DFT results

According to rev-vdW-DF2, Ge4S2SeTe (space group Cm) has a ΔEf of -0.2 eV per atom.